Computed values

LAK on r2SCAN geometries gives an O atom (bonded to 4 Zn; 2.58 Å from the defect) at an O vacancy holding one H (charge +1; as H on metal; the missing O was bonded to 1 Ga and 2 Zn; nearest metals Zn at 1.9 Å, Zn at 2.1 Å, Ga at 2.1 Å, Zn at 2.8 Å and In at 3.3 Å) in InGaZnO₄ (amorphous) (remark: such values missed their lab check; a learned potential made the glass; includes a lasting rearrangement of the glass) a ¹⁷O quadrupolar coupling constant C_Q of -1.76 MHz.